We ran r2SCAN meta-GGA on BaPbTe2 (space group R-3m) and found that its density is 6.315 g/cm³, its mean distance to the nearest neighbour is 3.365 Å, its lattice constant a is 4.813 Å, its lattice constant c is 23.59 Å and its mean distance from the Pb site to its 6 nearest neighbours is 3.325 Å.
We ran r2SCAN meta-GGA on CoAuSn4 (space group P4/mmm) and found that its density is 9.132 g/cm³, its mean distance to the nearest neighbour is 2.733 Å, its lattice constant a is 4.479 Å, its lattice constant c is 6.623 Å and its mean distance from the Co site to its 8 nearest neighbours is 2.706 Å.